Calculated properties

At the DD-PBE0 on HSE06 geometries level, the Y–vacancy complex (YZr–VO) in zircon (ZrSiO4) (charge 0, spin 1/2, about Cs symmetry, nucleus: Zr with 8 O at 2.11 to 2.28 Å, 3.66 Å from the atom with the most spin) (remark: this charge is never the stable one; the isotropic part lacks core polarization) shows an axial ⁹¹Zr hyperfine coupling b (A∥ = a + 2b) of -2.28 MHz.

According to PBEsol on HSE06 geometries, the Zr–Cu complex (Zr_Hf–Cu_i) in monoclinic hafnium dioxide (P2_1/c, #14) (charge +2, spin 1/2, about C1 symmetry, nucleus: Zr with 7 O at 2.04 to 2.26 Å, part of the defect, 3.8 Å from the atom with the most spin) (remark: hardly checked against measurements for such a metal; the isotropic part lacks core polarization) has an axial ⁹¹Zr hyperfine coupling b (A∥ = a + 2b) of -0.96 MHz.

At the PBEsol on HSE06 geometries level, the Al–Y complex (AlZr–YZr) in monoclinic zirconium oxide (P2_1/c, #14) (charge -1, spin 1/2, about C1 symmetry, nucleus: Zr with 7 O at 2.05 to 2.28 Å, 6.76 Å from the atom with the most spin) (remark: this charge is never the stable one; the isotropic part lacks core polarization) shows an axial ⁹¹Zr hyperfine coupling b (A∥ = a + 2b) of -0.41 MHz.

According to DD-PBE0 on HSE06 geometries, a Co atom occupying a Hf lattice site (CoHf) in hafnium zirconate (HfZrO4) (Pc, #7) (polar orthorhombic phase, Hf and Zr in alternate (001) planes, charge +1, spin 1, about C1 symmetry, nucleus: Zr with 7 O at 2.08 to 2.29 Å, 3.63 Å from the atom with the most spin) (remark: hardly checked against measurements for such a metal; a lower, rearranged state exists; the ground state is unsure; the isotropic part lacks core polarization) has an axial ⁹¹Zr hyperfine coupling b (A∥ = a + 2b) of -0.67 MHz.